Sc₃Pd₄Zn (R3̄m) by DFT-r2SCAN => spectral width of the indefinite-permittivity range 0.00 eV, mean imaginary part of the interband dielectric function from 800 to 2500 nm 24
Nb₅Si₄ (P6₃/mcm) by DFT-r2SCAN => spectral width of the indefinite-permittivity range 0.00 eV, mean imaginary part of the interband dielectric function from 800 to 2500 nm 46
Mg₂Rh₄Zn₃ (C2/m) by DFT-r2SCAN => spectral width of the indefinite-permittivity range 0.00 eV, mean imaginary part of the interband dielectric function from 800 to 2500 nm 45
La₄Pd₂Ag₅ (P2/m) by DFT-r2SCAN => spectral width of the indefinite-permittivity range 0.00 eV, mean imaginary part of the interband dielectric function from 800 to 2500 nm 38
ZnGa₄Bi (C2/m) by DFT-r2SCAN => spectral width of the indefinite-permittivity range 0.00 eV, mean imaginary part of the interband dielectric function from 800 to 2500 nm 60
Pr₂CBr (P6₃/mmc) by DFT-r2SCAN => spectral width of the indefinite-permittivity range 0.71 eV, mean imaginary part of the interband dielectric function from 800 to 2500 nm 2.0
Sn3Sb8 (R-3m) by r²SCAN+rVV10 => spectral width of the indefinite-permittivity range 0.00 eV, mean imaginary part of the interband dielectric function from 800 to 2500 nm 115
Hf₄ZnAlC₂ (P6̄m2) by DFT-r2SCAN => spectral width of the indefinite-permittivity range 0.00 eV, mean imaginary part of the interband dielectric function from 800 to 2500 nm 26
BaRhBiSb (Cmcm) by r²SCAN+rVV10 => spectral width of the indefinite-permittivity range 0.00 eV, mean imaginary part of the interband dielectric function from 800 to 2500 nm 28
YSc2Ga4 (Immm) by DFT-r2SCAN => spectral width of the indefinite-permittivity range 0.00 eV, mean imaginary part of the interband dielectric function from 800 to 2500 nm 26
LaRhCuAl₅ (Imm2) by DFT-r2SCAN => spectral width of the indefinite-permittivity range 0.00 eV, mean imaginary part of the interband dielectric function from 800 to 2500 nm 34
Pr2Pd2In (P4/mbm) by DFT-r2SCAN => spectral width of the indefinite-permittivity range 0.00 eV, mean imaginary part of the interband dielectric function from 800 to 2500 nm 40
HfTiNi (Cmcm) by DFT-r2SCAN => spectral width of the indefinite-permittivity range 0.00 eV, mean imaginary part of the interband dielectric function from 800 to 2500 nm 41
Ni₉SnSb₂ (P4/mmm) by DFT-r2SCAN => spectral width of the indefinite-permittivity range 0.00 eV, mean imaginary part of the interband dielectric function from 800 to 2500 nm 43
IrPt₂Zn₆ (C2/m) by DFT-r2SCAN => spectral width of the indefinite-permittivity range 0.00 eV, mean imaginary part of the interband dielectric function from 800 to 2500 nm 36
BaMg₂Ag₂In₂ (R3̄m) by DFT-r2SCAN => spectral width of the indefinite-permittivity range 0.00 eV, mean imaginary part of the interband dielectric function from 800 to 2500 nm 33
Ca2Pt3Zn (R-3m) by DFT-r2SCAN => spectral width of the indefinite-permittivity range 0.00 eV, mean imaginary part of the interband dielectric function from 800 to 2500 nm 40
Ba3Zn9Al2 (Immm) by DFT-r2SCAN => spectral width of the indefinite-permittivity range 0.00 eV, mean imaginary part of the interband dielectric function from 800 to 2500 nm 47
Ca₅LaGa₆ (Cmmm) by DFT-r2SCAN => spectral width of the indefinite-permittivity range 0.00 eV, mean imaginary part of the interband dielectric function from 800 to 2500 nm 28
AgAu₂Al₂ (P4/mbm) by DFT-r2SCAN => spectral width of the indefinite-permittivity range 0.00 eV, mean imaginary part of the interband dielectric function from 800 to 2500 nm 48
Sc₃RhCu (Cmcm) by DFT-r2SCAN => spectral width of the indefinite-permittivity range 0.00 eV, mean imaginary part of the interband dielectric function from 800 to 2500 nm 38
La2Zn2Si3 (Cmcm) by DFT-r2SCAN => spectral width of the indefinite-permittivity range 0.00 eV, mean imaginary part of the interband dielectric function from 800 to 2500 nm 48
Ta3Ge2 (P4/mbm) by DFT-r2SCAN => spectral width of the indefinite-permittivity range 0.00 eV, mean imaginary part of the interband dielectric function from 800 to 2500 nm 40
BaRhAl (Pnma) by DFT-r2SCAN => spectral width of the indefinite-permittivity range 0.00 eV, mean imaginary part of the interband dielectric function from 800 to 2500 nm 30